| Compound | Symmetry | Case | Method | Remark | Result |
|---|---|---|---|---|---|
| Fe$_2$Co$_4$CGe$_2$ (101) | I4/mmm, #139 | t$_{film}$ = 12.4 Å | GGA-PBEsol | doubtful | average nearest-neighbor distance 1.982 Å; z$_{max}$ − z$_{min}$ of the slab's atomic positions 10.65 Å; shortest interatomic distance 1.829 Å |
| Th$_2$PAsO | P2/m, #10 | - | GGA-PBEsol | - | ρ$_{calc}$ 8.622 g cm⁻³; average nearest-neighbor distance 2.581 Å; a 6.993 Å; b 4.223 Å; length of lattice vector c 7.650 Å; lattice angle β of the conventional cell 92.45 ° |
| Sr$_2$NiCu | - | (10$\bar{1}$0) slab, ~7 Å thick, indexed on the ordered crystal's axes, outermost Cu replaced by Ag | SCAN+rVV10 | - | theoretical E$_{gap}$ 0.00 eV |
| K$_4$BaU$_3$O$_{12}$ | Im$\bar{3}$m, #229 | substitutional vanadium impurity at the uranium site, site fraction 1/6 | r²SCAN | - | net spin magnetization integrated over the cell 1 μB; largest on-site spin moment 0.189 μB |
| TlInF$_3$ | I4/mmm, #139 | - | SevenNet-l3i5 (machine-learned potential) | - | V/N 19.5 A^3/atom |
| Ag$_3$AuS$_2$ (010) | Ibam, #72 | t$_{film}$ = 6.3 Å | PET-OMAD-S (machine-learned potential) | - | surface energy 0.24 J/m^2 |
| Ta$_3$Mo$_3$C$_4$ | P4mm, #99 | - | GGA-PBEsol | - | stiffness matrix element C33 556.7 GPa; stiffness matrix element C44 134.4 GPa; ν$_H$ 0.256; polycrystalline longitudinal sound velocity 6.611 km s⁻¹; v$_t$ (polycrystal) 3.786 km s⁻¹; elastic-constant Debye temperature T$_D$ 547.0 K |
| Cd$_6$Zn$_2$Se$_5$Te$_3$ | P3m1, #156 | $\mathrm{Sb_{Se}}$ (site 2 of 5), site fraction 1/15 | HSE | - | theoretical E$_{gap}$ (HOMO-LUMO) 0.000 eV |
| CoPt$_3$ (11$\bar{2}$0) | R$\bar{3}$m, #166 | t$_{film}$ = 13.6 Å | GGA-PBEsol | - | density of states within about 0.2 eV of the Fermi energy 1.234 states/eV per atom; spin polarization near the Fermi level -18.83 %; largest on-site spin moment 2.135 μB |
| SrCuGe | P63/mmc | neutral Ge vacancy, 24-atom cell | GGA-PBEsol | - | density of states within about 0.4 eV of the Fermi energy 0.601 states/eV per atom |
| Ca$_2$Pb$_4$Te$_2$Se$_3$S | Pmmm, #47 | - | PET-OMat-S (machine-learned potential) | - | v$_t$ (polycrystal) 1.912 km s⁻¹; elastic-constant Debye temperature T$_D$ 202.8 K |
| TiNbVIr | - | (110) slab, thickness ≈ 13 Å | optB88-vdW | - | density of states within about 0.2 eV of the Fermi energy 0.841 states/eV per atom |
| C40 TaSi$_2$ | - | - | LDA (VWN) | - | density of states within about 0.4 eV of the Fermi energy 0.297 states/eV per atom |
| CuMoO$_4$-III | P$\bar{1}$, #2 | - | HSE | not the ground state | largest on-site spin moment 0.767 μB |
| CaYRh4Sn2 | P-6m2 | (11-20) surface, 8.9 Å film | HSE | - | density of states within about 0.2 eV of the Fermi energy 0.420 states/eV per atom |
| Rh$_5$CoAl$_4$ | - | (110) slab, thickness of about 8 Å, with substitution of the outermost Al by Ga | r²SCAN | - | work function 4.77 eV |